DFT (PBEsol) predicts that monoclinic (P21/c) ZrO2 with Sc on 9.38% of the cation sites and V on 9.38% of the cation sites (stress-free, one quasi-random Zr26Sc3V3O64 cell) (remark: not checked against measurements) has a shortest edge length of the pseudo-cubic unit cell of 5.095 Å, an intermediate pseudocubic lattice constant of 5.147 Å and a length of the longest pseudocubic cell edge of 5.321 Å.
DFT (PBEsol) predicts that tetragonal (P42/nmc) HfO2:La with La at a cation-site fraction of 6.25% and compensating V_O at an O-site fraction of 1.56% (clamped to the polar phase's (111) plane at -2% biaxial strain, in its own lowest orientation, one quasi-random Hf30La2O63 cell) (remark: not checked against measurements; the tetragonal cell is distorted, and is tetragonal only on average) has a shortest edge length of the pseudo-cubic unit cell of 5.076 Å, an intermediate pseudocubic lattice constant of 5.099 Å and a length of the longest pseudocubic cell edge of 5.147 Å.
r²SCAN+rVV10 gives tetragonal P42/nmc ZrO2 with La and Nb substituting 6.25% and 6.25% of the cations, respectively (clamped to the polar phase's (001) plane at 0% biaxial strain, in its own lowest orientation, one quasi-random Zr28La2Nb2O64 cell) (remark: not checked against measurements) a shortest edge length of the pseudo-cubic unit cell of 5.097 Å, an intermediate pseudocubic lattice constant of 5.119 Å and a length of the longest pseudocubic cell edge of 5.293 Å.
DFT (PBEsol) predicts that orthorhombic antipolar Hf0.5Zr0.5O2 (space group No. 61, Pbca) containing cerium on 6.25% of its cation sites (clamped to the polar phase's (001) plane at +2% biaxial strain, in its own lowest orientation, one quasi-random Hf15Zr15Ce2O64 cell) (remark: not checked against measurements) has a shortest edge length of the pseudo-cubic unit cell of 4.955 Å, an intermediate pseudocubic lattice constant of 5.162 Å and a length of the longest pseudocubic cell edge of 5.366 Å.
r²SCAN+rVV10 predicts that antipolar orthorhombic (Pbca) Hf0.5Zr0.5O2 doped with 18.8 cat.% Ga, charge-compensated by oxygen vacancies on 4.69% of the O sites (stress-free, one quasi-random Hf13Zr13Ga6O61 cell) (remark: not checked against measurements) has a shortest edge length of the pseudo-cubic unit cell of 4.998 Å, an intermediate pseudocubic lattice constant of 5.042 Å and a length of the longest pseudocubic cell edge of 5.176 Å.
DFT (r2SCAN) predicts that antipolar orthorhombic (Pbca) HfO2 doped with 6.25 cat.% Gd, charge-compensated by oxygen vacancies on 1.56% of the O sites (stress-free, one quasi-random Hf30Gd2O63 cell) (remark: not checked against measurements) has a shortest edge length of the pseudo-cubic unit cell of 5.043 Å, an intermediate pseudocubic lattice constant of 5.090 Å and a length of the longest pseudocubic cell edge of 5.249 Å.
DFT (PBEsol) gives Yb-doped monoclinic HfO2 (P21/c) with Yb on 6.25% of cation sites and charge-compensating vacancies on 1.56% of O sites (stress-free, one quasi-random Hf30Yb2O63 cell) (remark: not checked against measurements) a shortest edge length of the pseudo-cubic unit cell of 5.114 Å, an intermediate pseudocubic lattice constant of 5.188 Å and a length of the longest pseudocubic cell edge of 5.282 Å.
DFT-LDA gives tetragonal (P42/nmc) Hf0.5Zr0.5O2:Gd with Gd at a cation-site fraction of 12.5% and compensating V_O at an O-site fraction of 3.12% (clamped to the polar phase's (001) plane at -2% biaxial strain, in its own lowest orientation, one quasi-random Hf14Zr14Gd4O62 cell) (remark: not checked against measurements; the tetragonal cell is distorted, and is tetragonal only on average; nearer to cubic than to tetragonal) a shortest edge length of the pseudo-cubic unit cell of 4.943 Å, an intermediate pseudocubic lattice constant of 5.102 Å and a length of the longest pseudocubic cell edge of 5.125 Å.
DFT (r2SCAN) predicts that antipolar orthorhombic (Pbca) Hf0.5Zr0.5O2 with Ti on 6.25% of the cation sites (clamped to the polar phase's (111) plane at +2% biaxial strain, in its own lowest orientation, one quasi-random Hf15Zr15Ti2O64 cell) (remark: not checked against measurements) has a shortest edge length of the pseudo-cubic unit cell of 5.058 Å, an intermediate pseudocubic lattice constant of 5.106 Å and a length of the longest pseudocubic cell edge of 5.287 Å.
DFT-LDA predicts that tetragonal (P42/nmc) ZrO2 with Ga on 6.25% of the cation sites and compensating vacancies on 1.56% of the O sites (clamped to the polar phase's (111) plane at -3% biaxial strain, in its own lowest orientation, one quasi-random Zr30Ga2O63 cell) (remark: not checked against measurements) has a shortest edge length of the pseudo-cubic unit cell of 5.004 Å, an intermediate pseudocubic lattice constant of 5.014 Å and a length of the longest pseudocubic cell edge of 5.131 Å.
DFT-LDA gives Ce-doped tetragonal HfO2 (P42/nmc) with 12.5% of the cation sites substituted (clamped to the polar phase's (111) plane at -2% biaxial strain, in its own lowest orientation, one quasi-random Hf28Ce4O64 cell) (remark: not checked against measurements; the tetragonal cell is distorted, and is tetragonal only on average) a shortest edge length of the pseudo-cubic unit cell of 5.063 Å, an intermediate pseudocubic lattice constant of 5.074 Å and a length of the longest pseudocubic cell edge of 5.166 Å.
DFT-LDA gives tetragonal P42/nmc HfO2 with Sc and Ta substituting 12.5% and 12.5% of the cations, respectively (stress-free, one quasi-random Hf24Sc4Ta4O64 cell) (remark: not checked against measurements; the tetragonal cell is distorted, and is tetragonal only on average) a shortest edge length of the pseudo-cubic unit cell of 5.000 Å, an intermediate pseudocubic lattice constant of 5.000 Å and a length of the longest pseudocubic cell edge of 5.119 Å.
hybrid DFT (HSE06) predicts that Gd-Ta co-doped m-ZrO2 (P21/c), 6.25 cat% Gd and 6.25 cat% Ta (stress-free, one quasi-random Zr28Gd2Ta2O64 cell) (remark: not checked against measurements) has a shortest edge length of the pseudo-cubic unit cell of 5.163 Å, an intermediate pseudocubic lattice constant of 5.208 Å and a length of the longest pseudocubic cell edge of 5.338 Å.
DFT (PBEsol) gives monoclinic (P21/c) HfO2 (clamped to the polar phase's (101) plane at +2% biaxial strain, in its own lowest orientation) (remark: not checked against measurements) a shortest edge length of the pseudo-cubic unit cell of 4.984 Å, an intermediate pseudocubic lattice constant of 5.093 Å and a length of the longest pseudocubic cell edge of 5.118 Å.
r²SCAN+rVV10 predicts that monoclinic Hf0.5Zr0.5O2, space group P21/c, with Ge substituted on 6.25% of the cation sublattice (clamped to the polar phase's (001) plane at +2% biaxial strain, in its own lowest orientation, one quasi-random Hf15Zr15Ge2O64 cell) (remark: not checked against measurements) has a shortest edge length of the pseudo-cubic unit cell of 5.098 Å, an intermediate pseudocubic lattice constant of 5.118 Å and a length of the longest pseudocubic cell edge of 5.383 Å.
DFT (PBEsol) gives monoclinic ZrO2, space group P21/c, with Ti substituted on 12.5% of the cation sublattice (clamped to the polar phase's (001) plane at 0% biaxial strain, in its own lowest orientation, one quasi-random Zr28Ti4O64 cell) (remark: not checked against measurements) a shortest edge length of the pseudo-cubic unit cell of 5.007 Å, an intermediate pseudocubic lattice constant of 5.241 Å and a length of the longest pseudocubic cell edge of 5.246 Å.
DFT (PBEsol) gives tetragonal (P42/nmc) Hf0.5Zr0.5O2:Ca with Ca at a cation-site fraction of 3.12% and compensating V_O at an O-site fraction of 1.56% (stress-free, one quasi-random Zr16Hf15CaO63 cell) (remark: not checked against measurements) a shortest edge length of the pseudo-cubic unit cell of 5.068 Å, an intermediate pseudocubic lattice constant of 5.068 Å and a length of the longest pseudocubic cell edge of 5.163 Å.
DFT (r2SCAN) predicts that polar orthorhombic (Pca21) Hf0.5Zr0.5O2 with Mg on 3.12% of the cation sites and compensating vacancies on 1.56% of the O sites (clamped to the polar phase's (111) plane at +2% biaxial strain, in its own lowest orientation, one quasi-random Zr16Hf15MgO63 cell) (remark: not checked against measurements) has a shortest edge length of the pseudo-cubic unit cell of 5.095 Å, an intermediate pseudocubic lattice constant of 5.117 Å and a length of the longest pseudocubic cell edge of 5.311 Å.
DFT-LDA predicts that polar orthorhombic HfO2 (space group 29) with cation-site Sr at 3.12% and compensating O vacancies on 1.56% of the O sublattice (clamped to the polar phase's (001) plane at +1% biaxial strain, in its own lowest orientation, one quasi-random Hf31SrO63 cell) (remark: not checked against measurements) has a shortest edge length of the pseudo-cubic unit cell of 4.957 Å, an intermediate pseudocubic lattice constant of 5.032 Å and a length of the longest pseudocubic cell edge of 5.245 Å.
DFT (PBEsol) predicts that tetragonal (P42/nmc) ZrO2:Sr with Sr at a cation-site fraction of 3.12% and compensating V_O at an O-site fraction of 1.56% (clamped to the polar phase's (111) plane at +1% biaxial strain, in its own lowest orientation, one quasi-random Zr31SrO63 cell) (remark: not checked against measurements; the tetragonal cell has distorted in this method) has a shortest edge length of the pseudo-cubic unit cell of 5.105 Å, an intermediate pseudocubic lattice constant of 5.110 Å and a length of the longest pseudocubic cell edge of 5.209 Å.
DFT (r2SCAN) predicts that antipolar o-Hf0.5Zr0.5O2 (Pbca) containing 6.25% La and 3.12% Ti on a cation basis plus compensating V_O on 1.56% of the O sublattice (stress-free, one quasi-random Zr15Hf14La2TiO63 cell) (remark: not checked against measurements) has a shortest edge length of the pseudo-cubic unit cell of 5.052 Å, an intermediate pseudocubic lattice constant of 5.123 Å and a length of the longest pseudocubic cell edge of 5.270 Å.
DFT (r2SCAN) predicts that tetragonal (P42/nmc) Hf0.5Zr0.5O2 with uncompensated vacancies on 1.56% of the O sites (clamped to the polar phase's (001) plane at -2% biaxial strain, in its own lowest orientation, one quasi-random Hf16Zr16O63 cell) (remark: not checked against measurements) has a shortest edge length of the pseudo-cubic unit cell of 4.951 Å, an intermediate pseudocubic lattice constant of 5.158 Å and a length of the longest pseudocubic cell edge of 5.226 Å.
r²SCAN+rVV10 gives polar orthorhombic Hf0.5Zr0.5O2 (space group 29) with cation-site Gd at 6.25% and compensating O vacancies on 1.56% of the O sublattice (clamped to the polar phase's (001) plane at -2% biaxial strain, in its own lowest orientation, one quasi-random Hf15Zr15Gd2O63 cell) (remark: not checked against measurements) a shortest edge length of the pseudo-cubic unit cell of 4.957 Å, an intermediate pseudocubic lattice constant of 5.163 Å and a length of the longest pseudocubic cell edge of 5.290 Å.
DFT-LDA gives V,N-codoped monoclinic Hf0.5Zr0.5O2 (P21/c) with V on 6.25% of cation sites and N on 3.12% of anion sites (stress-free, one quasi-random Hf15Zr15V2O62N2 cell) (remark: not checked against measurements) a shortest edge length of the pseudo-cubic unit cell of 5.061 Å, an intermediate pseudocubic lattice constant of 5.135 Å and a length of the longest pseudocubic cell edge of 5.224 Å.